Relaxed structures from a DFT study of one Ar atom on free-standing monolayer 1H-MoS2 with a vacancy of one Mo and three of its S neighbours (cut from the upper face)

They can include metastable forms, forms that only their symmetry keeps from distorting, and reference structures, such as a clean host or a free molecule. Many lattices were held, and may come from another functional. Learned potentials proposed many of the starting structures, and made any amorphous part.

A sheet (26 Mo and 51 S atoms), relaxed in r2SCAN+rVV10:
77
Lattice="14.2902 8.2505 0 -14.2902 8.2505 0 0 0 17" pbc="T T F"
S -3.205 1.851 6.873
S -1.614 4.603 6.905
S 1.642 4.574 6.95
S 9.496 7.347 6.905
S -3.14 12.792 6.949
S -7.975 4.604 7.025
S -4.792 4.584 6.995
S 4.78 4.59 6.993
S -9.569 7.339 7.005
S -6.362 7.326 7.003
S -3.189 7.334 6.984
S 0.006 7.325 6.978
S 3.189 7.34 6.992
S 6.344 7.345 6.984
S -11.086 10.058 6.96
S -7.927 10.085 6.993
S -4.763 10.068 6.992
S -1.585 10.066 6.993
S 1.593 10.072 6.993
S 4.764 10.097 7.003
S 7.924 10.108 6.995
S -6.341 12.833 6.978
S 0.037 12.822 6.96
S 3.15 12.868 7.005
S 0.069 1.598 7.366
S -1.349 15.643 7.366
Mo -1.598 2.764 8.377
Mo 11.097 8.252 8.376
Mo -4.745 2.74 8.532
Mo 1.649 2.787 8.494
Mo -3.178 5.495 8.533
Mo 0.007 5.46 8.505
Mo 6.367 5.512 8.542
Mo -1.59 8.23 8.542
Mo 1.593 8.237 8.548
Mo 7.942 8.256 8.532
Mo -9.512 11.007 8.549
Mo -6.337 11.002 8.548
Mo 0.002 10.984 8.548
Mo -1.589 13.68 8.494
Mo -4.725 13.765 8.505
Mo -9.578 5.53 8.575
Mo -6.365 5.502 8.569
Mo 3.189 5.51 8.553
Mo -4.768 8.242 8.558
Mo -11.123 8.3 8.556
Mo -7.945 8.254 8.554
Mo 4.768 8.258 8.559
Mo -3.178 10.984 8.553
Mo 3.169 11.004 8.554
Mo 6.343 11.011 8.569
Mo 1.541 13.734 8.557
S -13.121 7.576 9.407
S -3.019 1.743 10.015
S -1.565 4.497 10.034
S 9.613 7.358 10.033
S 3.135 1.86 10.114
S -7.968 4.601 10.127
S -4.748 4.564 10.102
S 1.571 4.564 10.089
S 4.784 4.591 10.107
S 7.979 4.608 10.083
S -6.361 7.336 10.124
S -3.171 7.311 10.107
S -0.001 7.286 10.083
S 3.181 7.333 10.117
S 6.373 7.341 10.107
S -9.586 7.396 10.12
S -7.928 10.094 10.107
S -4.761 10.079 10.117
S -1.584 10.062 10.107
S 1.584 10.069 10.107
S 4.757 10.091 10.124
S 7.964 10.081 10.101
S -3.168 12.858 10.088
S -0.043 12.857 10.114
S 3.093 12.854 10.12

A sheet (1 Ar, 26 Mo and 51 S atoms), relaxed in r2SCAN+rVV10:
78
Lattice="14.2902 8.2505 0 -14.2902 8.2505 0 0 0 17" pbc="T T F"
S -3.207 1.85 5.852
S -1.616 4.603 5.884
S 1.639 4.573 5.928
S 9.495 7.347 5.885
S -11.088 10.058 5.938
S -3.142 12.793 5.928
S 0.035 12.823 5.938
S -7.976 4.605 6.002
S -4.793 4.585 5.973
S 4.778 4.591 5.971
S -9.571 7.339 5.983
S -6.363 7.327 5.981
S -3.19 7.335 5.962
S 0.004 7.324 5.957
S 3.187 7.34 5.97
S 6.342 7.345 5.962
S -7.928 10.085 5.97
S -4.763 10.069 5.97
S -1.587 10.066 5.971
S 1.591 10.073 5.971
S 4.762 10.097 5.98
S 7.922 10.107 5.973
S -6.342 12.834 5.956
S 3.149 12.868 5.982
S -1.353 15.643 6.344
S 0.066 1.595 6.354
Mo -1.602 2.765 7.357
Mo 11.094 8.252 7.357
Mo -4.748 2.74 7.51
Mo 1.65 2.788 7.474
Mo 4.778 2.757 7.525
Mo -6.366 5.503 7.547
Mo -3.18 5.495 7.511
Mo 0.005 5.46 7.484
Mo 3.187 5.51 7.531
Mo 6.366 5.512 7.519
Mo -4.769 8.243 7.536
Mo -1.592 8.231 7.52
Mo 1.591 8.237 7.526
Mo -11.124 8.301 7.535
Mo -7.946 8.255 7.532
Mo 4.766 8.258 7.536
Mo 7.94 8.255 7.511
Mo -6.338 11.003 7.525
Mo -3.179 10.985 7.531
Mo 0 10.985 7.526
Mo 3.168 11.003 7.531
Mo 6.341 11.011 7.547
Mo -1.591 13.68 7.472
Mo 1.54 13.733 7.533
Mo -4.727 13.765 7.484
Mo -9.579 5.53 7.553
S 1.168 15.824 8.385
S -3.026 1.746 8.993
S -1.569 4.498 9.013
S 9.61 7.358 9.013
S 3.137 1.861 9.092
S -7.97 4.6 9.104
S -4.751 4.564 9.079
S 1.57 4.565 9.068
S 4.783 4.592 9.084
S 7.977 4.608 9.06
S -6.362 7.336 9.102
S -3.173 7.312 9.086
S -0.003 7.286 9.061
S 3.179 7.334 9.095
S 6.37 7.341 9.085
S -9.587 7.395 9.098
S -7.929 10.095 9.084
S -4.763 10.08 9.095
S -1.586 10.062 9.084
S 1.582 10.069 9.085
S 4.755 10.091 9.101
S 7.961 10.081 9.079
S -3.17 12.859 9.067
S -0.045 12.857 9.092
S 3.091 12.854 9.097
Ar 0.054 1.727 11.148

A sheet (1 Ar, 26 Mo and 51 S atoms), relaxed in r2SCAN+rVV10:
78
Lattice="14.2902 8.2505 0 -14.2902 8.2505 0 0 0 17" pbc="T T F"
S -1.602 4.512 5.48
S 1.621 4.511 5.482
S -7.972 4.614 5.516
S -4.77 4.596 5.492
S 4.787 4.595 5.495
S 7.988 4.613 5.517
S -9.543 7.337 5.51
S -6.341 7.346 5.483
S -3.164 7.331 5.474
S 0.009 7.306 5.473
S 3.182 7.331 5.475
S 6.358 7.344 5.483
S 9.557 7.335 5.507
S -11.104 10.044 5.488
S 11.12 10.046 5.482
S -7.914 10.106 5.495
S -4.739 10.105 5.491
S -1.57 10.112 5.496
S 1.588 10.111 5.496
S 4.756 10.106 5.491
S 7.931 10.106 5.493
S -3.106 12.9 5.56
S 3.124 12.901 5.561
S 0.011 13.015 5.577
S 0.012 1.364 6.185
Mo -1.617 2.727 7.041
Mo 1.636 2.728 7.046
Mo 0.009 5.449 7.026
Mo -3.168 5.501 7.045
Mo 3.186 5.502 7.048
Mo -1.574 8.245 7.03
Mo 1.592 8.245 7.03
Mo -7.916 8.264 7.047
Mo -4.746 8.258 7.04
Mo 4.764 8.258 7.04
Mo 7.933 8.264 7.046
Mo -4.767 2.767 7.051
Mo 4.785 2.767 7.054
Mo -9.55 5.533 7.093
Mo -6.352 5.519 7.051
Mo 6.369 5.519 7.053
Mo 9.567 5.533 7.092
Mo -11.043 8.292 7.106
Mo 11.059 8.295 7.098
Mo -6.324 11.015 7.058
Mo -3.161 11.007 7.064
Mo 0.009 11.028 7.064
Mo 3.179 11.007 7.065
Mo 6.342 11.016 7.057
Mo -1.585 13.739 7.211
Mo 1.605 13.741 7.216
S -12.858 7.513 8.236
S 12.894 7.523 8.195
S -3.156 1.875 8.638
S 3.176 1.877 8.642
S -7.936 4.6 8.62
S -4.762 4.601 8.606
S -1.563 4.552 8.595
S 1.58 4.554 8.598
S 4.78 4.602 8.609
S 7.955 4.6 8.622
S -6.33 7.35 8.607
S -3.156 7.335 8.596
S 0.008 7.301 8.575
S 3.174 7.337 8.597
S -9.5 7.391 8.65
S 6.349 7.35 8.608
S 9.521 7.392 8.647
S -7.915 10.102 8.607
S -4.747 10.079 8.614
S -1.565 10.067 8.602
S 1.583 10.067 8.602
S 4.767 10.08 8.614
S 7.934 10.102 8.605
S -3.167 12.809 8.688
S 0.008 12.809 8.72
S 3.187 12.808 8.69
Ar -2.327 15.07 11.527

A sheet (1 Ar, 26 Mo and 51 S atoms), relaxed in r2SCAN+rVV10:
78
Lattice="14.2902 8.2505 0 -14.2902 8.2505 0 0 0 17" pbc="T T F"
S -3.207 1.852 5.849
S -1.615 4.604 5.881
S 1.641 4.575 5.925
S 9.497 7.349 5.881
S -11.087 10.059 5.934
S -3.141 12.794 5.924
S 0.036 12.823 5.933
S -7.975 4.605 5.997
S -4.792 4.586 5.968
S 4.78 4.591 5.968
S -9.569 7.34 5.976
S -6.362 7.328 5.975
S -3.189 7.335 5.957
S 0.005 7.325 5.952
S 3.189 7.34 5.966
S 6.344 7.345 5.958
S -7.927 10.087 5.966
S -4.763 10.07 5.965
S -1.586 10.067 5.966
S 1.593 10.072 5.965
S 4.764 10.097 5.975
S 7.924 10.108 5.969
S -6.34 12.836 5.953
S 3.15 12.869 5.977
S 0.067 1.6 6.342
S -1.348 15.646 6.351
Mo -1.6 2.766 7.353
Mo 11.095 8.255 7.354
Mo -4.747 2.742 7.506
Mo 1.648 2.788 7.469
Mo 4.778 2.758 7.522
Mo -9.578 5.531 7.547
Mo -6.365 5.504 7.541
Mo -3.179 5.496 7.506
Mo 0.007 5.462 7.48
Mo 3.188 5.511 7.527
Mo 6.367 5.513 7.516
Mo -4.768 8.243 7.531
Mo -1.591 8.231 7.515
Mo 1.593 8.238 7.521
Mo -11.122 8.3 7.529
Mo -7.944 8.256 7.526
Mo 4.768 8.259 7.532
Mo 7.941 8.256 7.507
Mo -6.337 11.004 7.521
Mo -3.178 10.985 7.526
Mo 0.002 10.984 7.52
Mo 3.169 11.004 7.526
Mo 6.342 11.012 7.542
Mo -1.589 13.678 7.469
Mo 1.541 13.733 7.529
Mo -4.725 13.766 7.481
S -13.118 7.576 8.381
S -3.026 1.748 8.99
S -1.567 4.5 9.009
S 9.611 7.36 9.01
S 3.135 1.86 9.088
S -7.969 4.602 9.099
S -4.75 4.566 9.075
S 1.57 4.566 9.063
S 4.784 4.592 9.081
S 7.979 4.609 9.057
S -6.361 7.337 9.096
S -3.172 7.313 9.08
S -0.002 7.288 9.056
S 3.18 7.335 9.09
S 6.372 7.342 9.082
S -9.585 7.396 9.091
S -7.928 10.095 9.08
S -4.761 10.08 9.09
S -1.584 10.063 9.079
S 1.584 10.069 9.079
S 4.756 10.092 9.097
S 7.962 10.083 9.075
S -3.167 12.858 9.064
S -0.042 12.853 9.087
S 3.094 12.855 9.092
Ar -1.468 15.595 11.151

A sheet (1 Ar, 26 Mo and 51 S atoms), relaxed in r2SCAN+rVV10:
78
Lattice="14.2902 8.2505 0 -14.2902 8.2505 0 0 0 17" pbc="T T F"
Ar 1.535 15.612 5.856
S -3.204 1.85 7.895
S -1.615 4.603 7.926
S 9.496 7.347 7.926
S -7.975 4.604 8.042
S -4.791 4.584 8.014
S 1.641 4.574 7.969
S 4.78 4.591 8.012
S -9.569 7.34 8.021
S -6.362 7.327 8.021
S -3.189 7.335 8.003
S 0.005 7.325 7.998
S 3.189 7.34 8.01
S 6.344 7.345 8.003
S -11.085 10.059 7.978
S -7.927 10.086 8.011
S -4.762 10.07 8.011
S -1.586 10.066 8.012
S 1.592 10.073 8.011
S 4.764 10.096 8.021
S 7.925 10.108 8.014
S -6.341 12.834 7.998
S -3.141 12.793 7.969
S 0.036 12.821 7.978
S 3.149 12.867 8.021
S 0.067 1.597 8.388
S -1.35 15.644 8.388
Mo -1.598 2.767 9.399
Mo 11.096 8.251 9.399
Mo 1.649 2.787 9.512
Mo 0.006 5.46 9.525
Mo -1.589 13.68 9.513
Mo -4.726 13.765 9.525
Mo -4.745 2.74 9.552
Mo 4.778 2.757 9.567
Mo -9.578 5.53 9.591
Mo -6.365 5.503 9.587
Mo -3.179 5.496 9.552
Mo 3.188 5.51 9.572
Mo 6.367 5.512 9.561
Mo -4.768 8.243 9.577
Mo -1.59 8.231 9.561
Mo 1.593 8.238 9.566
Mo -11.122 8.301 9.573
Mo -7.945 8.254 9.571
Mo 4.768 8.258 9.577
Mo 7.942 8.256 9.552
Mo -6.338 11.003 9.566
Mo -3.178 10.985 9.572
Mo 0.001 10.985 9.567
Mo 3.169 11.004 9.571
Mo 6.343 11.011 9.587
Mo 1.541 13.732 9.574
S -13.12 7.575 10.425
S -3.021 1.744 11.036
S 3.135 1.859 11.132
S -1.566 4.5 11.055
S -7.969 4.601 11.144
S -4.75 4.565 11.12
S 1.571 4.564 11.107
S 4.784 4.592 11.125
S 7.979 4.608 11.101
S -6.361 7.336 11.142
S -3.172 7.312 11.127
S -0.001 7.287 11.101
S 3.18 7.334 11.135
S 6.372 7.341 11.126
S -9.585 7.395 11.136
S 9.61 7.357 11.055
S -7.928 10.094 11.125
S -4.761 10.08 11.136
S -1.585 10.062 11.125
S 1.585 10.07 11.125
S 4.756 10.092 11.142
S 7.962 10.081 11.12
S -3.167 12.859 11.108
S -0.043 12.856 11.133
S 3.094 12.854 11.137
